Calculated properties

barium thiosilicate [P2_1/m, No. 11]; r2SCANh; calculated minimum direct band gap: 4.20 eV; density: 3.75 g/cm3; energy above the convex hull of competing phases: -42 meV atom⁻¹; vs expt.: Ba2SiS4 (orthorhombic, Pnma): density 3.936 g/cm³ (single crystal, X-ray density)
SrAgGe [P6_3/mmc, No. 194], spin polarization neglected; r²SCAN; density: 5.72 g/cm3; atomisation energy per atom: 3.30 eV atom⁻¹; electronic density of states at the Fermi level N(E_F): 1.13 per eV per atom
Mn3CrO6 [Ia-3, No. 206]; r²SCAN; density: 5.05 g/cm3; energy above the convex hull of competing phases: -18 meV atom⁻¹; atomisation energy per atom: 5.21 eV atom⁻¹
MgVO3 [R3c], double counting: following, kelvin: 600; PBEsol+DMFT at 600 K, paramagnetic; gap in the paramagnetic DMFT spectral function: 0.0 eV; DMFT mass enhancement: 2.7; DMFT Sommerfeld coefficient C_el/T per formula unit: 41.1 mJ/(mol K²); largest persistent on-site moment along one axis in the paramagnetic DMFT solution: 0.8 Bohr magnetons; largest DMFT instantaneous on-site magnetic moment (z component): 1.56 Bohr magnetons